Calculated properties

r2SCAN, from the optical spectrum run on Mg3HfPt4 [No. 51] finished: free-carrier plasma frequency ωp = 4.77 eV
DFT (r2SCAN) run on NaBa3O2 [No. 11] finished: formation energy = -1.83 eV/atom